DFT results

crystal; space group; case; functional; remark; result
N2H4 adsorption complex on clean Ir(111); -; coverage 0.98 per nm², intact; r²SCAN+rVV10; this method missed its lab check; adsorption energy, negative when adsorption is favourable -1.86 eV
alpha-quartz silica; P3221; gold substitutional on silicon, charge 0, spin 1/2, about C1 symmetry, nucleus: O with 1 Si at 1.65 Å and 1 Au at 1.88 Å, with the most spin; DD-PBE0 on HSE06 geometries; the sign means little, as η is near 1; nuclear quadrupole coupling constant of ¹⁷O -8.75 MHz